First-principles data

With r²SCAN with HSE06 band edges, we obtain for a Ni contact to GaP(001) (remark: this method failed a lab check: a barrier's change between two contacts on one III–V crystal; this method failed a lab check: a barrier's change between two nitrides or other such compounds on Si or Ge) a Schottky barrier to the conduction band of 1.19 eV and a Schottky barrier to the valence band of 1.05 eV. As measured, Ni on GaP has a Schottky barrier for electrons of 1.27 eV (300 K, n-type).
Calculations on cubic NaF(100) covered by cubic HfN(100) with r²SCAN+rVV10 with HSE06 band edges (remark: this method failed a lab check: a barrier's change between two metals on one substrate) yield a Schottky barrier to the conduction band of 0.0912 eV and a Schottky barrier to the valence band of 8.74 eV.
With r²SCAN+rVV10 with HSE06 band edges, we obtain for tetragonal PrOBr(001) covered by cubic TiN(100) (remark: this method failed a lab check: a barrier's change between two metals on one substrate; 4f levels left out) a Schottky barrier to the conduction band of 0.638 eV and a Schottky barrier to the valence band of 4.74 eV.
With r²SCAN+rVV10 with HSE06 band edges, we obtain for rhombohedral NdAlO3(11-20) covered by hexagonal NbN(10-10) (remark: this method failed a lab check: a barrier's change between two metals on one substrate; 4f levels left out) a Schottky barrier to the conduction band of 2.68 eV and a Schottky barrier to the valence band of 3.00 eV.
Calculations on cubic CaS(100) covered by hexagonal MnAs(10-10) with r²SCAN+rVV10 with HSE06 band edges (remark: this method failed a lab check: a barrier's change between two metals on one substrate) yield a Schottky barrier to the conduction band of 2.11 eV and a Schottky barrier to the valence band of 1.28 eV.
With r²SCAN+rVV10 with HSE06 band edges, we obtain for P63/mmc Co(0001) on F-43m BN(111)B (remark: this method failed a lab check: a barrier's change between two metals on one substrate) a Schottky barrier to the conduction band of 3.29 eV and a Schottky barrier to the valence band of 2.50 eV.
Calculations on c-BN(110) covered by orthorhombic TiSi(001) with r²SCAN+rVV10 with HSE06 band edges (remark: this method failed a lab check: a barrier's change between two metals on one substrate) yield a Schottky barrier to the conduction band of 2.97 eV and a Schottky barrier to the valence band of 2.82 eV.
With r²SCAN+rVV10 with HSE06 band edges, we obtain for P42/mnm RuO2(101) on Pbcn AlTaO4(001), fit 2 (remark: this method failed a lab check: a barrier's change between two metals on one substrate) a Schottky barrier to the conduction band of 2.61 eV and a Schottky barrier to the valence band of 2.37 eV.
With r²SCAN+rVV10 with HSE06 band edges, we obtain for cubic ZnSe(111)A covered by hcp Os(0001) (remark: this method failed a lab check: a barrier's change between two metals on one substrate) a Schottky barrier to the conduction band of 1.46 eV and a Schottky barrier to the valence band of 0.877 eV.
Calculations on rock-salt MgO(100) covered by α-Ga(111) with r²SCAN+rVV10 with HSE06 band edges (remark: this method failed a lab check: a barrier's change between two metals on one substrate) yield a Schottky barrier to the conduction band of 3.10 eV and a Schottky barrier to the valence band of 3.59 eV.
Calculations on cubic SrSe(100) covered by cubic ErSb(100) with r²SCAN+rVV10 with HSE06 band edges (remark: this method failed a lab check: a barrier's change between two metals on one substrate; 4f levels left out) yield a Schottky barrier to the conduction band of 0.633 eV and a Schottky barrier to the valence band of 2.31 eV.
Calculations on ML MoSSe (S side down) supported on Y(0001) with r²SCAN+rVV10 with HSE06 band edges (remark: the sheet didn't stay whole; this method failed a lab check: a barrier's change between two contacts, against spectra) yield a Schottky barrier to the conduction band of 0.522 eV and a Schottky barrier to the valence band of 1.42 eV.
With r²SCAN+rVV10 with HSE06 band edges, we obtain for Fm-3m Al(100) on P4/nmm AgLaOS(001), fit 4 (remark: this method failed a lab check: a barrier's change between two metals on one substrate) a Schottky barrier to the conduction band of 1.65 eV and a Schottky barrier to the valence band of 0.748 eV.
Calculations on tetragonal SnF4(001) covered by marcasite-type CuSe2(101) with r²SCAN+rVV10 with HSE06 band edges (remark: this method failed a lab check: a barrier's change between two metals on one substrate) yield a Schottky barrier to the conduction band of 0.0822 eV and a Schottky barrier to the valence band of 5.46 eV.
With r²SCAN+rVV10 with HSE06 band edges, we obtain for ML WSSe (Se side down) supported on Pd(100) (remark: this method failed a lab check: a barrier's change between two contacts, against spectra) a Schottky barrier to the conduction band of 1.25 eV and a Schottky barrier to the valence band of 0.677 eV.
Calculations on Fm-3m Pb(110) on Pmc21 AlGaN2(100) [wurtzite (11-20)], fit 3 with r²SCAN+rVV10 with HSE06 band edges (remark: this method failed a lab check: a barrier's change between two metals on one substrate) yield a Schottky barrier to the conduction band of 1.94 eV and a Schottky barrier to the valence band of 2.45 eV.
With r²SCAN+rVV10 with HSE06 band edges, we obtain for the KMgF3(110)–Ti(0001) interface a Schottky barrier to the conduction band of 2.57 eV.
With r²SCAN+rVV10 with HSE06 band edges, we obtain for cubic TiCoSb(110) covered by TiSi2(010) [Cmcm] (remark: this method failed a lab check: a barrier's change between two metals on one substrate) a Schottky barrier to the conduction band of 0.469 eV and a Schottky barrier to the valence band of 0.931 eV.
With r²SCAN+rVV10 with HSE06 band edges, we obtain for Fm-3m Au(100) on Pm-3m SrTiO3(100) (remark: this method failed a lab check: a barrier's change between two metals on one substrate) a Schottky barrier to the conduction band of 0.566 eV and a Schottky barrier to the valence band of 2.77 eV.
Calculations on an YSi contact to InAlP2(110) with r²SCAN with HSE06 band edges (remark: this method failed a lab check: a barrier's change between two contacts on one III–V crystal; this method failed a lab check: a barrier's change between two nitrides or other such compounds on Si or Ge) yield a Schottky barrier to the conduction band of 1.06 eV and a Schottky barrier to the valence band of 1.17 eV.
Calculations on 4H SiC(0001)B covered by hexagonal Tm(0001), coincidence cell 2 with r²SCAN+rVV10 with HSE06 band edges (remark: this method failed a lab check: a barrier's change between two metals on one substrate; 4f levels left out) yield a Schottky barrier to the conduction band of 1.50 eV and a Schottky barrier to the valence band of 1.64 eV.
With r²SCAN+rVV10 with HSE06 band edges, we obtain for monoclinic Ga2O3(100) covered by cubic LaZn(100) (remark: this method failed a lab check: a barrier's change between two metals on one substrate) a Schottky barrier to the conduction band of -0.0696 eV and a Schottky barrier to the valence band of 4.24 eV.
With r²SCAN+rVV10 with HSE06 band edges, we obtain for P42/mnm IrO2(100) on Ia-3 La2O3(110) (remark: this method failed a lab check: a barrier's change between two metals on one substrate) a Schottky barrier to the conduction band of 2.77 eV and a Schottky barrier to the valence band of 2.14 eV.
Calculations on rhombohedral InF3(01-12) covered by trigonal Sb2Te(0001) with r²SCAN+rVV10 with HSE06 band edges (remark: this method failed a lab check: a barrier's change between two metals on one substrate) yield a Schottky barrier to the conduction band of 0.752 eV and a Schottky barrier to the valence band of 5.69 eV.